Calculated properties

RaPt (P6₃/mmc) | r2SCAN meta-GGA | V/N 32.5 Å3/atom
BaSc2Ti3Ru4 (P4/nmm) | r2SCAN meta-GGA | V/N 21.9 Å3/atom
Y₆Pd₇ (R-3) | r2SCAN meta-GGA | V/N 21.7 Å3/atom
Li3OCl (R-3m) | r2SCAN meta-GGA | V/N 12.7 Å3/atom